{"formula": "Rb2PdF6", "sg": "Fm-3m", "xc": "DFT (PBEsol)", "remark": "without LO-TO splitting", "highest Γ-point phonon frequency [1/cm]": 590}